Computed values

RuCo<sub>6</sub>Ni (space group P4/mmm, no. 123)
functional: r2SCAN
density ρ: 9.403 g/cm³
mean distance to the closest neighbouring atom: 2.479 Å
lattice constant a: 3.583 Å
lattice constant c: 7.062 Å
mean distance between the cobalt site and the 12 closest atoms: 2.522 Å

BaCuO<sub>2</sub> (space group Cmmm, no. 65)
functional: PBEsol
density ρ: 6.500 g/cm³
mean distance to the closest neighbouring atom: 2.135 Å
lattice constant a: 5.615 Å
b-axis length: 11.50 Å
lattice constant c: 3.685 Å
mean distance between the barium site and the 8 closest atoms: 2.756 Å

Pt<sub>10</sub>CuNi (space group P2/m, no. 10)
functional: r2SCAN
density ρ: 19.18 g/cm³
mean distance to the closest neighbouring atom: 2.658 Å
lattice constant a: 5.409 Å
b-axis length: 4.701 Å
lattice constant c: 7.186 Å
lattice angle β of the conventional cell: 100.9 degrees

SnHf<sub>2</sub>S<sub>2</sub>Se<sub>4</sub> (space group P3m1, no. 156)
functional: r²SCAN+rVV10
density ρ: 6.438 g/cm³
mean distance to the closest neighbouring atom: 2.625 Å
lattice constant a: 3.727 Å
lattice constant c: 18.35 Å
mean distance between the hafnium site and the 6 closest atoms: 2.636 Å

NbW<sub>2</sub>Co<sub>4</sub> (space group I4mm, no. 107)
functional: r2SCAN
density ρ: 12.29 g/cm³
mean distance to the closest neighbouring atom: 2.535 Å
lattice constant a: 3.105 Å
lattice constant c: 19.52 Å
mean distance between the cobalt site and the 8 closest atoms: 2.547 Å

MnRhGa (space group Pnma, no. 62)
functional: PBEsol
remark: not the ground state
density ρ: 9.494 g/cm³
mean distance to the closest neighbouring atom: 2.515 Å
lattice constant a: 5.122 Å
b-axis length: 4.090 Å
lattice constant c: 7.600 Å
mean distance between the manganese site and the 16 closest atoms: 2.914 Å

Ca<sub>2</sub>In<sub>6</sub>Cd (space group P-3m1, no. 164)
functional: PBEsol
density ρ: 6.299 g/cm³
mean distance to the closest neighbouring atom: 3.014 Å
lattice constant a: 6.402 Å
lattice constant c: 6.546 Å
mean distance between the calcium site and the 18 closest atoms: 3.697 Å

MnPb3S2Te2 (space group R-3m)
functional: r2SCAN
density ρ: 7.396 g/cm³
mean distance to the closest neighbouring atom: 2.993 Å
lattice constant a: 4.266 Å
lattice constant c: 42.56 Å
mean distance between the lead site and the 6 closest atoms: 3.137 Å

La<sub>2</sub>O<sub>2</sub>Cl<sub>5</sub> (space group Cmmm, no. 65)
functional: PBEsol
density ρ: 1.858 g/cm³
mean distance to the closest neighbouring atom: 2.354 Å
lattice constant a: 9.811 Å
b-axis length: 20.74 Å
lattice constant c: 4.279 Å
mean distance between the lanthanum site and the 2 closest atoms: 2.139 Å

HgClI (space group P2<sub>1</sub>/m, no. 11)
functional: rev-vdW-DF2
density ρ: 5.844 g/cm³
mean distance to the closest neighbouring atom: 2.515 Å
lattice constant a: 6.768 Å
b-axis length: 4.518 Å
lattice constant c: 6.937 Å
lattice angle β of the conventional cell: 103.5 degrees

LaCo<sub>2</sub>Ga<sub>2</sub> (space group P4/nmm, no. 129)
functional: r2SCAN
density ρ: 7.737 g/cm³
mean distance to the closest neighbouring atom: 2.555 Å
lattice constant a: 4.169 Å
lattice constant c: 9.786 Å
average distance from the Co site to its first coordination shell: 2.417 Å

GeSnSSe<sub>3</sub> (space group Cm, no. 8)
functional: r²SCAN+rVV10
density ρ: 5.300 g/cm³
mean distance to the closest neighbouring atom: 2.545 Å
lattice constant a: 13.77 Å
b-axis length: 3.677 Å
lattice constant c: 6.365 Å
lattice angle β of the conventional cell: 116.5 degrees

Ir<sub>8</sub>Ga (space group I4/mmm, no. 139)
functional: r2SCAN
density ρ: 20.68 g/cm³
mean distance to the closest neighbouring atom: 2.685 Å
lattice constant a: 8.166 Å
lattice constant c: 3.871 Å
mean distance between the iridium site and the 12 closest atoms: 2.725 Å

Ge<sub>2</sub>ZnS<sub>2</sub>Te (space group P-3m1, no. 164)
functional: r2SCAN
density ρ: 5.385 g/cm³
mean distance to the closest neighbouring atom: 2.703 Å
lattice constant a: 3.895 Å
lattice constant c: 9.445 Å
mean distance between the zinc site and the 6 closest atoms: 2.623 Å

MgLa<sub>2</sub>Te<sub>4</sub> (space group R-3m, no. 166)
functional: r²SCAN+D3(BJ)
density ρ: 5.427 g/cm³
mean distance to the closest neighbouring atom: 3.069 Å
lattice constant a: 4.514 Å
lattice constant c: 42.27 Å
mean distance between the lanthanum site and the 6 closest atoms: 3.231 Å

Hf3TiFe4 (space group P4/mmm)
functional: PBEsol
density ρ: 11.79 g/cm³
mean distance to the closest neighbouring atom: 2.630 Å
lattice constant a: 3.051 Å
lattice constant c: 12.20 Å
mean distance between the titanium site and the 8 closest atoms: 2.580 Å

Ba2LaNbO6 (space group Fm-3m)
functional: PBEsol
density ρ: 6.211 g/cm³
mean distance to the closest neighbouring atom: 2.235 Å
lattice constant a: 8.637 Å
mean distance between the lanthanum site and the 6 closest atoms: 2.333 Å
experimental value: a = 8.592 Å (cubic)

V<sub>2</sub>Ni<sub>5</sub>Pd<sub>5</sub> (space group Pmmm, no. 47)
functional: r2SCAN
density ρ: 10.08 g/cm³
mean distance to the closest neighbouring atom: 2.549 Å
lattice constant a: 3.619 Å
b-axis length: 3.788 Å
lattice constant c: 11.15 Å
mean distance between the vanadium site and the 12 closest atoms: 2.594 Å

Pb<sub>2</sub>ZnSSe<sub>2</sub> (space group I4mm, no. 107)
functional: r2SCAN
density ρ: 7.200 g/cm³
mean distance to the closest neighbouring atom: 2.586 Å
lattice constant a: 4.222 Å
lattice constant c: 17.33 Å
mean distance between the zinc site and the 6 closest atoms: 2.796 Å

ScSiTe<sub>3</sub> (space group R-3, no. 148)
functional: HSE06+D3
density ρ: 4.890 g/cm³
mean distance to the closest neighbouring atom: 2.551 Å
lattice constant a: 6.997 Å
lattice constant c: 21.91 Å
average distance from the Te site to its first coordination shell: 2.506 Å
experimental value: a = 7.006, c = 21.292 Å (hexagonal)

GaBNP (space group Cmm2, no. 35)
functional: rVV10
density ρ: 3.095 g/cm³
mean distance to the closest neighbouring atom: 1.663 Å
lattice constant a: 3.244 Å
b-axis length: 7.403 Å
lattice constant c: 5.607 Å
mean distance between the phosphorus site and the 2 closest atoms: 1.891 Å

CuInS<sub>2</sub> (space group Aem2, no. 39)
functional: r2SCAN
density ρ: 4.730 g/cm³
mean distance to the closest neighbouring atom: 2.337 Å
lattice constant a: 7.841 Å
b-axis length: 7.850 Å
lattice constant c: 11.06 Å
experimental value: CuInS2 (chalcopyrite, I-42d): density = 4.75 g/cm³

Pd<sub>2</sub>ZrPb<sub>3</sub> (space group Fmm2, no. 42)
functional: PBEsol
density ρ: 11.78 g/cm³
mean distance to the closest neighbouring atom: 2.850 Å
lattice constant a: 5.854 Å
b-axis length: 9.593 Å
lattice constant c: 9.297 Å
mean distance between the zirconium site and the 15 closest atoms: 3.340 Å

Zn<sub>2</sub>SnSiBi<sub>4</sub> (space group I-4, no. 82)
functional: r2SCAN
density ρ: 7.087 g/cm³
mean distance to the closest neighbouring atom: 2.739 Å
lattice constant a: 6.392 Å
lattice constant c: 12.77 Å
mean distance between the bismuth site and the 4 closest atoms: 2.770 Å

LiUFe4Sb4 (space group Cmmm)
functional: PBEsol
density ρ: 8.406 g/cm³
mean distance to the closest neighbouring atom: 2.660 Å
lattice constant a: 5.018 Å
b-axis length: 15.00 Å
lattice constant c: 5.014 Å
mean distance between the antimony site and the 5 closest atoms: 2.707 Å

BaPtP<sub>6</sub> (space group C2/m, no. 12)
functional: r2SCAN
density ρ: 4.723 g/cm³
mean distance to the closest neighbouring atom: 2.371 Å
b-axis length: 8.242 Å
lattice angle β of the conventional cell: 123.5 degrees
mean distance between the barium site and the 6 closest atoms: 3.203 Å

Zn<sub>4</sub>SSe<sub>3</sub> (space group Pmn2<sub>1</sub>, no. 31)
functional: r2SCAN
density ρ: 5.027 g/cm³
mean distance to the closest neighbouring atom: 2.381 Å
lattice constant a: 7.898 Å
b-axis length: 6.843 Å
lattice constant c: 6.485 Å
mean distance between the zinc site and the 4 closest atoms: 2.424 Å

BiAsTe<sub>3</sub> (space group C2/m, no. 12)
functional: r²SCAN+D3(BJ)
density ρ: 6.917 g/cm³
mean distance to the closest neighbouring atom: 2.906 Å
lattice constant a: 20.65 Å
b-axis length: 4.219 Å
lattice constant c: 7.394 Å
lattice angle β of the conventional cell: 96.47 degrees

CdBe<sub>4</sub>S<sub>2</sub>Se<sub>3</sub> (space group I-4m2, no. 119)
functional: PBEsol
density ρ: 4.231 g/cm³
mean distance to the closest neighbouring atom: 2.213 Å
lattice constant a: 3.634 Å
lattice constant c: 26.72 Å
mean distance between the beryllium site and the 4 closest atoms: 2.183 Å

Si7Ge5 (space group Cm)
functional: r2SCAN
density ρ: 4.619 g/cm³
mean distance to the closest neighbouring atom: 2.499 Å
lattice constant a: 5.556 Å
b-axis length: 4.945 Å
lattice constant c: 14.87 Å
lattice angle β of the conventional cell: 100.0 degrees

InSn<sub>2</sub>Sb<sub>3</sub> (space group Cmcm, no. 63)
functional: r2SCAN
density ρ: 6.918 g/cm³
mean distance to the closest neighbouring atom: 3.045 Å
lattice constant a: 6.123 Å
b-axis length: 18.48 Å
lattice constant c: 6.089 Å
mean distance between the indium site and the 4 closest atoms: 3.053 Å

La6CuAgAl6Si4 (space group P-62m)
functional: r2SCAN
density ρ: 5.257 g/cm³
mean distance to the closest neighbouring atom: 2.852 Å
lattice constant a: 7.249 Å
lattice constant c: 8.878 Å
mean distance between the silver site and the 9 closest atoms: 2.884 Å